Calculated properties

Q: What does r2SCAN+rVV10//rev-vdW-DF2 give for H2 adsorbed on Si-terminated Mo3Si(110) precovered with 14.8 O per nm² (1.35 nm² cell) (remark: the same calculation in rev-vdW-DF2 missed its lab check on clean surfaces; the surface itself rearranges; the layer rearranges into a lower form than its reference; it binds differently on the clean surface)?
A: The change in adsorption energy from the clean surface (positive if weaker) is 0.38 eV.

Q: What does RPBE//rev-vdW-DF2 give for CH₃CH₂I(ads) on Mo(110) precovered with cyclopentadienyl (Cp) groups at 2.3 per nm² (in-plane cell area 1.75 nm²) (remark: the same calculation in rev-vdW-DF2 missed its lab check on clean surfaces; the clean surface's cell may differ in width)?
A: The change in adsorption energy from the clean surface (positive if weaker) is 0.34 eV.

Task: estimate the rev-vdW-DF2 result for Co(tmeda)Cl2 adsorbed on Si-terminated CoSi2(111) precovered with 2.7 N(CH3)2 per nm² (1.49 nm² cell, tmeda: tetramethylethylenediamine) (remark: this method missed its lab check on clean surfaces; a bond is so stretched that an adsorbate may be little more than its pieces; includes a transfer of charge that depends on the cell, and is probably overstated; an adsorbed state may be short-lived; it binds differently on the clean surface).
Answer: change in adsorption energy from the clean surface (positive if weaker) 0.60 eV

Task: estimate the rev-vdW-DF2 result for NiCp(NO) adsorbed on Ni-terminated δ-Ni2Si(100) (axes b < a < c) precovered with 13.4 Si per nm² (in-plane cell area 1.05 nm²) (remark: this method missed its lab check on clean surfaces; an adsorbed state may be short-lived; an adsorbate's ring lies on the surface, and has nearly left its metal; it binds differently on the clean surface).
Answer: change in adsorption energy from the clean surface (positive if weaker) 0.15 eV

Q: What does optB88-vdW//rev-vdW-DF2 give for WCl₆_ad on the Si termination of tetragonal WSi₂(112) already bearing Cl adatoms at an areal density of 6.4 nm⁻² (in-plane cell area 1.24 nm²) (remark: the same calculation in rev-vdW-DF2 missed its lab check on clean surfaces; the surface itself rearranges; it may split as it lands; a ligand has nearly left the adsorbed molecule; an adsorbed state may be short-lived; the layer has a lower arrangement that the search missed; may include a further rebuilding of the surface)?
A: The change in adsorption energy from the clean surface (positive if weaker) is 1.51 eV.

Task: estimate the RPBE//rev-vdW-DF2 result for CH₃O(ads) on Ru(0001) at a preadsorbed p-cymene coverage of 0.6 nm⁻² (1.59 nm² cell, cymene: p-cymene) (remark: the same calculation in rev-vdW-DF2 missed its lab check on clean surfaces; the clean surface's cell may differ in width).
Answer: change in adsorption energy from the clean surface (positive if weaker) 0.10 eV

Q: What does RPBE//rev-vdW-DF2 give for SiH2Cl adsorbed on Co/Si-terminated CoSi(100) precovered with 2.6 acac per nm² (1.56 nm² cell, acac: acetylacetonate) (remark: the same calculation in rev-vdW-DF2 missed its lab check on clean surfaces; the clean surface's cell may differ in width)?
A: The change in adsorption energy from the clean surface (positive if weaker) is 0.59 eV.

Task: estimate the optB88-vdW//rev-vdW-DF2 result for adsorbed SiH₃SiH₂ on the silicon-terminated (101̄2) surface of NbSi₂ already bearing 7.8 CH₃O per square nanometer (in-plane cell area 1.53 nm²) (remark: the same calculation in rev-vdW-DF2 missed its lab check on clean surfaces; the surface itself rearranges; an adsorbed state may be short-lived; the clean surface was searched harder than the layer).
Answer: change in adsorption energy from the clean surface (positive if weaker) 1.65 eV